First-principles data

Crystal & Space group & Case & Method & Remark & Net magnetic moment [μB per atom] \\
\hline
SnGdO & P4/nmm & - & r2SCAN meta-GGA & - & 2.33 \\
H4CrO2Br2 & C2/m & - & HSE06 hybrid DFT & doubtful: it relaxed to a cell whose proportions differ from the given one's by over 8% & 0.44 \\
Pt6VTa & Cmmm & +0.8% (001) biaxial strain & r2SCAN meta-GGA & - & 0.16 \\
HfMnF6 & R-3 & keeping the MnTiF6 lattice & r2SCAN meta-GGA & - & 0.62 \\
Al2MnTe4 & I-42m & +1.12% shear, axes [001] and [110] & HISS & - & 0.00 \\
PbCoRuO6 & P312 & at a pressure of 2 GPa & GGA-PBEsol & - & 0.11 \\
NbCo2Zn & Fm-3m & -1.2% biaxial strain in the (001) plane & HSE06 hybrid DFT & - & 0.78 \\
FeMn2Ti3 & P4/mmm & -1.5% (001) biaxial strain & PBEsol+SOC & doubtful & 0.11 \\
Cu2CoBaO4 & P4/mmm & - & PBEsol+SOC & - & 0.22 \\
MoK2F5 & P4/mmm & - & TPSS & not the ground state & 0.38 \\
Ga2Cu2O5 & R3m & - & r2SCAN+D3(BJ) & - & 0.22 \\
NiVBaP2 & I-4m2 & - & PBEsol+SOC & - & 0.19 \\
AlNi2Ta & Fm-3m & keeping the HfNi2Al lattice & r2SCAN meta-GGA & - & 0.00 \\
VSnO4 & Cmmm & - & HSE06 hybrid DFT & - & 0.17 \\
EuOH & R-3m & - & PBEsol+U & - & 2.00 \\
FeMo2 & P-3m1 & at a pressure of 2.5 GPa & GGA-PBEsol & - & 0.63 \\
Mn2N & Pnnm & - & PBEsol+SOC & - & 1.38 \\
SnMnNa2S4 & I-4 & +1% (001) biaxial strain & DFT-LDA & - & 0.00 \\
Co2Mo & Fd-3m & - & r2SCAN+rVV10 & - & 1.34 \\
Ce2Zn2Al4SiGe & Amm2 & - & HSE06 hybrid DFT & - & 0.19 \\
Ni10CoMn & C2/m & - & PBEsol+SOC & - & 0.92 \\
ReRbCl6 & R-3 & keeping the CsReCl6 lattice & MS-B86bl & - & 0.25 \\
Co4SiGe & Imma & keeping the Pd4SiGe lattice & HSE06 hybrid DFT & - & 1.27 \\
Ni5Co & P4/mmm & - & r2SCAN+SOC & - & 0.91 \\